Computed values

compound; space group; system; functional; remark; result
quartz (SiO2); P3221; substitutional N impurity at the O site complexed with the Li interstitial, net spin moment: 1 μB for charge +1, 0 μB for charge 0; DD-r2SCAN; such values missed their lab check; "E_rel (q = +1, from the q = 0 geometry) 1.43 eV; Huang–Rhys factor in charge state +1, starting from the geometry of charge state 0 26; effective vibrational energy ħΩ of the charge +1 state along the +1/0 configuration coordinate 48 meV; E_rel (q = 0, from the q = +1 geometry) 1.48 eV; Huang–Rhys factor in charge state 0, starting from the geometry of charge state +1 24; effective vibrational energy ħΩ of the charge 0 state along the +1/0 configuration coordinate 53 meV"
Al1 N1; -; substitutional K impurity at the Al site, net spin moment: 0 μB for charge +2, 1 μB for charge +1; DD-r2SCAN; "the spin is unsure; may be a broken-symmetry spin state; such values missed their lab check"; "E_rel (q = +2, from the q = +1 geometry) 0.84 eV; Huang–Rhys factor in charge state +2, starting from the geometry of charge state +1 13; effective vibrational energy ħΩ of the charge +2 state along the +2/+1 configuration coordinate 58 meV; E_rel (q = +1, from the q = +2 geometry) 0.86 eV; Huang–Rhys factor in charge state +1, starting from the geometry of charge state +2 12; effective vibrational energy ħΩ of the charge +1 state along the +2/+1 configuration coordinate 63 meV"